r2SCAN run on orthorhombic Zr2Mn2FeAl (Cmcm, orthorhombic), (112)-oriented surface finished: specific surface energy = 1.98 J/m2
r2SCAN run on orthorhombic CaGeWO6 (Pna2_1, orthorhombic), (310)-oriented surface (remark: may be polar) finished: specific surface energy = 1.53 J/m2
r²SCAN+rVV10 run on monoclinic Sr2CdS3 (P2/m, monoclinic), (201)-oriented surface finished: specific surface energy = 0.48 J/m2
r2SCAN run on rhombohedral LiTa3Os4 (R-3m, rhombohedral), (11-20)-oriented surface finished: specific surface energy = 3.11 J/m2
r2SCAN run on hexagonal Mn3Fe3SiBP (P-6, hexagonal), (11-21)-oriented surface finished: specific surface energy = 1.98 J/m2
r2SCAN run on monoclinic Cd16Zn15InPTe31 (Cm, monoclinic), (100)-oriented surface finished: specific surface energy = 0.28 J/m2
r²SCAN+rVV10 run on monoclinic InGaI3 (P2_1/c, monoclinic), (201)-oriented surface finished: specific surface energy = 0.19 J/m2
r2SCAN run on rhombohedral PbGe51 (R3, rhombohedral), (3-1-21)-oriented surface (remark: may be polar) finished: specific surface energy = 1.13 J/m2